Simulation summary

At the GGA-PBE level, LiCuAl2 (Cmcm, orthorhombic) shows a formation enthalpy of -0.20 eV atom⁻¹.
According to GGA-PBE, InAs has a formation enthalpy of -0.24 eV atom⁻¹. As measured, it has a formation enthalpy of -57.7 kJ/mol (ZnS type, 298 K).